We ran r²SCAN on ordered GaP0.6As0.4 (No. 5) (+2.25% [010]/[001] shear strain) and found that its strain-induced change in total energy is 2.298 meV per atom and its shear stress is 1.534 GPa.
When monoclinic Pt3Si ((100) biaxial strain, ε = -1%) is calculated with TM, the density of states within about 0.2 eV of the Fermi energy is 0.217 states/eV per atom.
When K2NaZnF6 (No. 87) is calculated with WC (remark: doubtful: the average over energy may be far from the value at the Fermi level itself, and can even change the other way), the density of states within about 0.2 eV of the Fermi energy is 0.954 states/eV per atom.
When Ni2Sn3 (No. 164) is calculated with HSE06, the computed band gap Eg is 0.00 eV.
We ran PET-OMAD-S (machine-learned potential) on ordered Al0.25In0.75P0.25Sb0.625As0.125 (No. 8) and found that its average volume per atom is 29.8 Å³/atom.
We ran HLE17 on Sc3FeO6 (R-3) (remark: not the ground state) and found that its maximum spin magnetic moment on a single atom is 4.039 μ_B.
We ran PBEsol on C14 TaCo2 (No. 194) ((0001) in-plane biaxial strain of +1%, no out-of-plane cell relaxation) and found that its density of states within about 0.4 eV of the Fermi energy is 1.462 states/eV per atom, its strain-induced change in total energy is 4.743 meV per atom and its mean in-plane stress (negative in compression) is 6.226 GPa.
When Hf4Pt3Pd (No. 6) is calculated with r²SCAN, the unit-cell parameter a is 5.420 Å, the unit-cell edge length b is 4.294 Å, the lattice parameter c is 6.722 Å, the density is 15.68 g/cm^3, the average nearest-neighbor distance is 2.749 Å and the conventional-cell β is 107.9 degrees.
When BaScLiTe3 (No. 11) is calculated with WC (remark: doubtful: it includes the strain energy of another functional's geometry), the formation enthalpy is -1.43 eV/atom.
When SiO2 (No. 182) (-1.6% [0001] uniaxial strain) is calculated with r2SCAN+D4, the hole effective mass mh* harmonically averaged over directions is 1.652 m0, the strain-induced change in total energy is 3.027 meV per atom and the uniaxial normal stress (compression negative) is -3.713 GPa.
We ran PBEsol on Ga5N2P2As (No. 44) (-2% [010] uniaxial strain) (remark: doubtful: the gap is so narrow that the bands may be inverted) and found that its hole effective mass mh* harmonically averaged over directions is 0.121 m0.
We ran PBEsol on Mg2LaAu2Ga2 (No. 166) and found that its computed band gap Eg is 0.00 eV.
We ran MACE-MPA-0 (machine-learned potential) on LaNiO2 (No. 123) and found that its average volume per atom is 13.3 Å³/atom.
We ran r²SCAN on Ge7S6Se (No. 148) and found that its formation enthalpy is -0.14 eV/atom.
When In5Ga2AlN8 (P3m1) (+1.12% shear strain between [1-100] and [11-20]) is calculated with r²SCAN, the computed band gap Eg is 0.50 eV.
When Ti2C (P-3m1) is calculated with GFN1-xTB (tight binding), the average volume per atom is 12.7 Å³/atom.